First-principles data

HSE gives CsScCdBr6 (P312) a formation energy from the elements of -1.71 eV per atom.
r²SCAN predicts that Ca<sub>2</sub>Y<sub>4</sub>Pt<sub>5</sub>Au (I4/mmm) has a formation energy from the elements of -1.15 eV per atom.
GGA-PBEsol predicts that Cu<sub>2</sub>AgZn (Pm) has a formation energy from the elements of 0.00 eV per atom.
r2SCAN+rVV10 predicts that NbRu (Pmmn) has a formation energy from the elements of 0.10 eV per atom.
HSE predicts that LiAlI4 (I-4) has a formation energy from the elements of -1.10 eV per atom.
PET-OMAD-S (machine-learned potential) gives SrPt<sub>4</sub>Ag (F-43m) a formation energy from the elements of -0.43 eV per atom.
LDA gives Pb<sub>7</sub>SnSe<sub>8</sub> (Fm-3m) (remark: doubtful: it includes the strain energy of another functional's geometry) a formation energy from the elements of -0.50 eV per atom.
TPSS predicts that TiTaSi<sub>2</sub> (Pmc2<sub>1</sub>) has a formation energy from the elements of -0.66 eV per atom.
r²SCAN gives Y<sub>6</sub>Zn<sub>3</sub>AlGa<sub>2</sub> (Immm) a formation energy from the elements of -0.53 eV per atom.
HSE gives BaAl<sub>2</sub>GaSi (I4mm) a formation energy from the elements of -0.34 eV per atom.
TM predicts that MgPbC4N4S4 (I-4) has a formation energy from the elements of -0.12 eV per atom.
optB86b-vdW predicts that Mg<sub>2</sub>LaTaSe<sub>6</sub> (R-3) (remark: doubtful: it includes the strain energy of another functional's geometry) has a formation energy from the elements of -1.14 eV per atom.
r2SCAN+rVV10 gives NaCoF<sub>6</sub> (R-3) a formation energy from the elements of -2.02 eV per atom.
r2SCAN+rVV10 predicts that PdNb<sub>2</sub>Se<sub>6</sub> (C2/m) has a formation energy from the elements of -0.81 eV per atom.
PET-MAD-S 1.6 (machine-learned potential) predicts that Li<sub>2</sub>BaSiS<sub>4</sub> (I-42m) has a formation energy from the elements of -1.63 eV per atom.
LDA predicts that Cd<sub>7</sub>S<sub>2</sub>Se<sub>3</sub>Te<sub>2</sub> (R3m) (remark: doubtful: it includes the strain energy of another functional's geometry) has a formation energy from the elements of -0.48 eV per atom.